Calculated properties

1. monoclinic ZrO₂ (P2₁/c), Ga_{Zr}-Ga_{Zr} associate, charge -1, spin 1/2, about C1 symmetry, nucleus: Zr with 7 O at 2.03 to 2.29 Å, 2.2 Å from the atom with the most spin: PBEsol on HSE06 geometries (remark: this charge is never the stable one; the isotropic part is numerically unsure by about 3 MHz; the isotropic part lacks core polarization) ⁹¹Zr Fermi contact term A_iso 1.03 MHz
2. HfZrO4 (Pc), Ta on Hf's site next to interstitial H, polar orthorhombic phase, Hf and Zr in alternate (001) planes, charge +1, spin 1/2, about C1 symmetry, nucleus: Zr with 7 O at 2.04 to 2.25 Å, 3.46 Å from the atom with the most spin: r²SCAN on HSE06 geometries (remark: hardly checked against measurements for such a metal; this charge is never the stable one; the isotropic part is numerically unsure by about 3 MHz; the isotropic part lacks core polarization; in a test radical the isotropic part was over 25% off the all-electron value) ⁹¹Zr Fermi contact term A_iso -9.37 MHz
3. tetragonal ZrSiO₄ (I4₁/amd), La_{Zr}-Hᵢ associate, charge +1, spin 1/2, about C1 symmetry, nucleus: Zr with 8 O at 2.06 to 2.30 Å, 2.22 Å from the atom with the most spin: HSE06 (remark: this charge is never the stable one; the isotropic part is numerically unsure by about 3 MHz; the isotropic part lacks core polarization) ⁹¹Zr Fermi contact term A_iso 10.2 MHz
4. ferroelectric orthorhombic HfO₂, Ti_{Hf}-Zr_{Hf} associate, charge -1, spin 1/2, about C1 symmetry, nucleus: Zr with 7 O at 2.04 to 2.30 Å, part of the defect, 3.73 Å from the atom with the most spin: DD-PBE0 on HSE06 geometries (remark: hardly checked against measurements for such a metal; the isotropic part is numerically unsure by about 3 MHz; the electron may be partly the host's own; the isotropic part lacks core polarization) ⁹¹Zr Fermi contact term A_iso 1.61 MHz
5. corundum (Al₂O₃), F_{O}-Zr_{Al} associate, charge +1, spin 1/2, about C1 symmetry, nucleus: Zr with 5 O at 1.99 to 2.16 Å and 1 F at 2.12 Å, part of the defect and with the most spin: HSE06 (remark: hardly checked against measurements for such a metal; much of the isotropic part may be the PAW potential's error; the isotropic part is numerically unsure by about 3 MHz; the orbital term is left out, and may be large; the isotropic part lacks core polarization) ⁹¹Zr Fermi contact term A_iso 135 MHz
6. wurtzite AlN (P63mc), Zr on Al's site next to interstitial H, charge +1, spin 1/2, about Cs symmetry, nucleus: Zr with 5 N at 2.04 to 2.90 Å and 1 H at 2.09 Å, part of the defect, 2.09 Å from the atom with the most spin: DD-PBE0 on HSE06 geometries (remark: this charge is never the stable one; the isotropic part is numerically unsure by about 3 MHz; the isotropic part lacks core polarization) ⁹¹Zr Fermi contact term A_iso 16.1 MHz